{"formula": "TaTi3Ge2", "sg": "I4mm", "xc": "r2SCAN+D3(BJ)-ATM", "volume per atom [Å³/atom]": 16.0}
{"formula": "orthorhombic ScGa2AlN4", "sg": "Pmm2", "case": "ε_[100] = +2%, uniaxial", "xc": "optB88-vdW", "calculated Eg (direct) [eV]": 2.776}
{"formula": "hexagonal strontium monoxide (SrO)", "sg": "P6_3/mmc", "xc": "PET-OMAD-S (machine-learned potential)", "Voigt–Reuss–Hill shear modulus [GPa]": 24.61, "Young's modulus E in the Hill approximation [GPa]": 66.47, "C11 [GPa]": 97.11, "C12 [GPa]": 79.20, "C13 [GPa]": 39.16, "C33 [GPa]": 158.3, "experiment": "SrO (Fm-3m): shear modulus = 58.1 GPa (298 K); SrO (cubic, Fm-3m): Young's modulus = 143 GPa (polycrystal, 293 K, isotropic average from single-crystal data)"}
{"formula": "Mo3S3Se2Te", "sg": "Cm", "case": "+1.5% biaxial strain in the (001) plane", "xc": "r2SCAN+D3(BJ)", "strain energy per atom [meV per atom]": 6.376, "average in-plane normal stress (+ tensile, − compressive) [GPa]": 3.320}